{"formula": "AlFe6Ge", "sg": "P-6m2", "xc": "r2SCAN meta-GGA", "net magnetization [μB per atom]": 1.88}
{"formula": "Tl2Li3", "sg": "R-3m", "xc": "r2SCAN meta-GGA", "g(E_F) [per eV per atom]": 0.22}
{"formula": "Zr2GaN", "sg": "R3m", "xc": "r2SCAN meta-GGA", "mean Bader effective charge Q_B of Zr [e]": 1.50, "mean Bader effective charge Q_B of Ga [e]": -1.05, "mean Bader effective charge Q_B of N [e]": -1.94}
{"formula": "Ga11Mn4", "sg": "P-1", "xc": "r2SCAN meta-GGA", "B_0 [GPa]": 73}
{"formula": "C10H12CdO8", "sg": "C2/c", "xc": "r²SCAN+rVV10", "effective electron mass in the b direction [m0]": 6.7, "electron effective mass along a [m0]": 9.6}
{"formula": "Ga4AgCu3Y2", "sg": "P-4m2", "xc": "r2SCAN meta-GGA", "single-crystal elastic constant C11 [GPa]": 146, "single-crystal elastic constant C12 [GPa]": 57.9, "single-crystal elastic constant C13 [GPa]": 93.4, "single-crystal elastic constant C33 [GPa]": 133, "single-crystal elastic constant C44 [GPa]": 51.3, "single-crystal elastic constant C66 [GPa]": 40.0}
{"formula": "RbBa2IO6", "sg": "R-3", "xc": "r2SCAN meta-GGA", "distance to the convex hull [meV atom⁻¹]": 27, "crystal binding energy relative to isolated atoms [eV/atom]": 4.20, "mass density [g/cm^3]": 5.61, "formation enthalpy with spin-orbit coupling [eV/atom]": -1.879}
{"formula": "Cu2SrSe2", "sg": "P-3m1", "xc": "HSE06 hybrid DFT", "calculated E_gap [eV]": 1.66}
{"formula": "IrRuF6", "sg": "P312", "xc": "r²SCAN shifted to the HSE06 gap", "ordinary refractive index at 589 nm": 2.22, "real part of the refractive index for E ∥ c at 589 nm": 2.32}
{"formula": "C18H17FN2O", "sg": "P-1", "xc": "r²SCAN+rVV10", "m_e* [m0]": 8.00}
{"formula": "TlCs2F6", "sg": "Fm-3m", "xc": "r2SCAN meta-GGA", "g(E_F) [per eV per atom]": 0.84}
{"formula": "InZn3Ag4Ca2", "sg": "P-4m2", "xc": "r2SCAN meta-GGA", "real part of the relative permittivity at 633 nm": -19, "imaginary part of the dielectric function at 633 nm": 8.1}